First-principles data

| compound | space group | case | method | remark | result |
|---|---|---|---|---|---|
| Hf2VC3 | P-3m1 | N substituting for C (next to 3 Hf and 3 V), 1 in 12 | MS-PBEl | - | substitution energy -1.38 eV |
| Ta₂PdS₆ | C2/m | substitutional N impurity at the S site (site 2 of 3), 1 out of 18 | r2SCAN | - | density of states within about 0.4 eV of the Fermi level 0.173 states/eV per atom |
| NbMoAg₂Al₄ | Pmm2 | - | r²SCAN+SOC | - | density of states within about 0.4 eV of the Fermi level 0.633 states/eV per atom |
| MgFeIr2 | P4/mmm | neutral Ir vacancy, 32-atom cell, from the pure elements | LDA | doubtful: it includes the strain energy of another functional's geometry | defect formation energy 2.50 eV |
| Sr2CuWO6 | I4/m | (100) surface, 8.0 Å film | LDA | doubtful: it includes the strain energy of another functional's geometry | surface energy 1.36 J/m² |
| Ti3B4 | C2/m | Ag substituting for Ti (7-fold site), 1 in 15 | r²SCAN-L | doubtful: it includes the strain energy of another functional's geometry | substitution energy 3.57 eV |
| Sc2Pt3Al | R-3m | Hf substituting for Sc, 6.25% Hf | r2SCAN | - | density of states within about 0.4 eV of the Fermi level 0.512 states/eV per atom |
| Pd2In3 | P-3m1 | Ta substituting for Pd, 1 in 12 | HISS | - | density of states within about 0.4 eV of the Fermi level 0.265 states/eV per atom |
| Y₃TiFe₈ | Cm | substitutional Zn impurity at the Fe site (site 2 of 4), 1 out of 24 | r2SCAN | doubtful | lattice constant a 8.877 Å; lattice constant b 5.123 Å; lattice constant c 8.919 Å; mean distance from the doped site to its 6 nearest neighbours 2.674 Å; change in volume per atom 0.784 % |
| Ba₈Sn₃GeP₈ | P1 | - | r2SCAN | - | mean distance from Sn to its 3 nearest neighbours 2.583 Å |
| CdSbO₂Cl | P2₁/m | (110)-oriented surface, thickness t = 9.9 Å | PBEsol | - | electron affinity 3.76 eV |
| HgZn₂S₃ | Fdd2 | (010)-oriented surface, thickness t = 17.6 Å | Stillinger-Weber (force field) | - | surface energy 0.92 J/m² |
| Sc₈As₃PSb₄ | I4/mmm | - | mBEEF | doubtful: it includes the strain energy of another functional's geometry | energy of formation -1.20 eV per atom |
| ordered Sn₀.₂₅Ge₀.₇₅ | C2 | - | r2SCAN | - | lattice constant a 13.17 Å; lattice constant b 5.898 Å; lattice constant c 8.363 Å |
| Ta2Pt2Se5Te3 | P3m1 | Br substituting for Se (site 5 of 5), 1 in 20 | HSE06+D3(BJ) | - | density of states within about 0.4 eV of the Fermi level 0.348 states/eV per atom |
| HfGeO₄ | P4/nbm | - | LDA | doubtful | hole mass (harmonic mean over directions) 1.952 m_e |